H-passivated Ge(100)-2×1 surface (one H per dimer atom) relative to amorphous Al2O3 with 7.2 OH groups per nm², initial uptake of SiH2Cl2 with no inhibitor, precursor partial pressure 10 Pa
functional: transition-state theory on ωB97M-V//r2SCAN+rVV10 (no better than guessing on published processes)
remark: r2SCAN+rVV10 missed its lab check on sticking probabilities; first steps on ideal surfaces, not a film's selectivity; one patch of a glass that a learned potential made; the limits are for a further step that takes 1 s or no time; the slab has a lower form; this approach missed its lab check on selectivity; uptake on Al2O3 may be too high
lower limit of log10 of the uptake rate on H-terminated Ge over that on Al2O3 (400 °C): -15.4
lower limit of log10 of the uptake rate on H-terminated Ge over that on Al2O3 (500 °C): -13.7
lower limit of log10 of the uptake rate on H-terminated Ge over that on Al2O3 (600 °C): -12.3
upper limit of log10 of the uptake rate on H-terminated Ge over that on Al2O3 (400 °C): -12.7
upper limit of log10 of the uptake rate on H-terminated Ge over that on Al2O3 (500 °C): -11.4
upper limit of log10 of the uptake rate on H-terminated Ge over that on Al2O3 (600 °C): -10.3